Simulation summary

formula & symmetry & method & result \\
\hline
TiNbSi₂As₂ & P4mm & r2SCAN & (ρλ)_max (worst transport axis) 50.8 ×10⁻¹⁶ Ω m² \\
Rb2TlTaSe4 & I-42m & r2SCAN+rVV10 & E_form -1.10 eV per atom \\
Nb3P & I-4 & r2SCAN & n(Nb 4d) per atom summed over filled states 4.3; occupied Nb 4d band center relative to the Fermi level -2.30 eV; n(P 3p) per atom summed over filled states 3.5; occupied P 3p band center relative to the Fermi level -4.93 eV \\
ThTeO₅ & C2/c & r2SCAN & E_form -2.37 eV per atom \\
Na₂HgGeO₄ & Pmn2₁ & r2SCAN & E_form -1.53 eV per atom \\
SrCr₂O₄ & Pnma & r2SCAN+U & E_form -2.62 eV per atom \\
CmTiO₄ & P2/c & r2SCAN & density of states at the Fermi level 0.34 per eV per atom \\
Y₂Ir₃Ga₉ & Cmcm & r2SCAN & electric field gradient Vzz at Y 0.53 ×10²¹ V/m²; EFG asymmetry (Y) 0.52 \\
Y4ScSe5 & I4/m & r2SCAN & VLT (10 nm film) 76 %; width of the hyperbolic frequency range 0.00 eV; mean imaginary part of the interband dielectric function from 800 to 2500 nm 4.1 \\
Li₂AgPuCl₈ & P1̄ & r2SCAN+rVV10 & E above hull 47 meV per atom; E_coh per atom 3.42 eV per atom; mass per unit volume 3.81 g/cm3; formation energy E_f calculated with spin–orbit coupling (SOC) -1.711 eV per atom \\
Sc₂InGe & P2₁/m & r2SCAN & Sc 3d PDOS at EF (states/eV/Sc atom) 1.00; In 5s PDOS at EF (states/eV/In atom) 0.012; In 5p PDOS at EF (states/eV/In atom) 0.34; Ge 4s PDOS at EF (states/eV/Ge atom) 0.010; Ge 4p PDOS at EF (states/eV/Ge atom) 0.16 \\
KBeScS3 & Cmcm & r2SCAN shifted to the HSE06 gap & absorption threshold for vertical transitions at α = 1 μm⁻¹ 3.18 eV; computed absorption edge offset above Eg 0.09 eV; absorption threshold for vertical transitions at α = 10 μm⁻¹ 3.69 eV; direct-transition absorption coefficient α(589 nm) 0.00 per μm; theoretical maximum power conversion efficiency of a 0.5 μm thick solar cell from direct absorption 2.8 % \\
K4Na2TeO6 & P21/c & HSE06 & computed E_gap 4.14 eV \\
AgCu₈Se₆ & R3̄ & r2SCAN & electric field gradient Vzz at Ag -0.79 ×10²¹ V/m²; EFG asymmetry (Ag) 0.00; electric field gradient Vzz at Se 8.25 ×10²¹ V/m²; EFG asymmetry (Se) 0.60 \\
CsTl₂AsCl₆ & R3̄ & r2SCAN+rVV10 shifted to the HSE06 gap & long-wavelength refractive index 1.97; clamped-ion dielectric permittivity ε(∞) 3.87; n(589 nm) 2.04; Δn (long-wavelength limit) 0.004; Δn at 589 nm 0.006; Abbe's number 18 \\
CeAg₈Se₆ & R3̄ & r2SCAN & n(Ag 4d) per atom summed over filled states 9.8; occupied Ag 4d band centre relative to the VBM -3.88 eV; n(Ce 5d) per atom summed over filled states 2.2; n(Ce 4f) per atom summed over filled states 1.1; occupied Ce 4f band centre relative to the VBM -0.60 eV; n(Se 4p) per atom summed over filled states 4.7 \\
Li₄Tl₃Sn & I4/mmm & r2SCAN & n(Sn 5p) per atom summed over filled states 3.1; occupied Sn 5p band center relative to the Fermi level -2.07 eV \\
NH₄InCl₄ & I4₁/a & r2SCAN+rVV10 & electric field gradient Vzz at Cl 16.5 ×10²¹ V/m²; EFG asymmetry (Cl) 0.10; absolute value of eQV_zz/h at the chlorine nucleus 32.6 MHz; max. NQR freq. (Cl) 16.3 MHz \\
TaWCo₆ & P6̄m2 & r2SCAN & shear modulus G 117 GPa; elastic modulus 300 GPa; Poisson ratio 0.28; mass per unit volume 12.7 g/cm3; bulk modulus 230 GPa; universal elastic anisotropy (AU) 0.20 \\
Ta₄CrMn & P4/mmm & r2SCAN & mean imaginary part of the interband dielectric function from 800 to 2500 nm 29 \\
SrGaTaO₅ & C2/c & r2SCAN+SOC & valence-band spin splitting 0.00 meV; VB spin-splitting coefficient α 0.00 eV Å; SOC-induced conduction-band spin splitting 0.00 meV; spin-splitting strength α in the conduction band 0.00 eV Å \\
CrPd₂Pt₉ & P4/mmm & r2SCAN & Fermi-level density of states g(EF) in the presence of SOC 1.46 per eV per atom \\
Ca₇GeN₆ & Pbcn & r2SCAN shifted to the HSE06 gap & real part of the refractive index for E ∥ a at 589 nm 2.45; nb(589 nm) 2.43; index of refraction along c at a wavelength of 589 nm 2.45 \\
LuSI & Pmmn & r2SCAN+rVV10 & first-order pressure coefficient of the electronic gap -164 meV/GPa; computed derivative of the band gap with respect to ln V 2.66 eV; computed derivative of the smallest direct gap with respect to ln V 2.66 eV; bulk modulus 16.2 GPa \\